At the DFT-r2SCAN level, orthorhombic CrFeP (Pnma, No. 62) shows a bulk modulus of 183 GPa. According to DFT-r2SCAN, rhombohedral thallium antimony telluride (TlSbTe$_{2}$) (R$\bar{3}$m, No. 166) has a bulk modulus of 33 GPa. According to DFT-r2SCAN, orthorhombic VNiAl (Cmcm, No. 63) has a bulk modulus of 156 GPa. According to DFT-r2SCAN, tetragonal HfCoGa$_{5}$ (P4/mmm, No. 123) has a bulk modulus of 122 GPa. At the DFT-r2SCAN level, zinc(II) selenide (ZnSe) shows a bulk modulus of 65 GPa. Experiment gives it a bulk modulus of 59 GPa (polycrystal, 298 K). At the DFT-r2SCAN level, monoclinic Al$_{4}$TiO$_{8}$ (C2/m, No. 12) shows a bulk modulus of 186 GPa. According to r²SCAN+U, monoclinic Ag$_{2}$Mn$_{2}$Fe(PO$_{4}$)$_{3}$ (C2, No. 5) has a bulk modulus of 123 GPa. At the DFT-r2SCAN level, filled skutterudite CeFe4P12 (#204) shows a bulk modulus of 169 GPa. Experimentally, it has a bulk modulus of 162 GPa (filled skutterudite, high-pressure X-ray diffraction). At the DFT-r2SCAN level, La6MoO12 (R-3) shows a bulk modulus of 130 GPa. At the DFT-r2SCAN level, orthorhombic ThOs$_{2}$B$_{2}$ (Fddd, No. 70) shows a bulk modulus of 223 GPa. According to DFT-r2SCAN, MnLi2H4 (Cmmm, orthorhombic) has a bulk modulus of 31 GPa. According to DFT-r2SCAN, trigonal CaAg$_{2}$Se$_{2}$ (P$\bar{3}$m1, No. 164) has a bulk modulus of 57 GPa.